Simulation summary

We ran r²SCAN shifted to the HSE06 gap on As1 Cs1 Hg1 O4 [No. 2] and found that its photon energy hν at the 1 per micron onset of direct absorption is 4.07 eV, its theoretical absorption onset energy minus bandgap is 0.57 eV, its photon energy hν at the 10 per micron onset of direct absorption is 4.99 eV, its α_dir(589 nm) is 0.00 per μm and its ideal solar cell efficiency η (thickness L = 0.5 μm, direct absorption) is 0.2 %.

We ran r²SCAN shifted to the HSE06 gap on Be1 O3 Rb1 Sc1 [No. 11] and found that its photon energy hν at the 1 per micron onset of direct absorption is 6.10 eV, its theoretical absorption onset energy minus bandgap is 0.30 eV, its photon energy hν at the 10 per micron onset of direct absorption is 6.40 eV, its α_dir(589 nm) is 0.00 per μm and its ideal solar cell efficiency η (thickness L = 0.5 μm, direct absorption) is 0.0 %.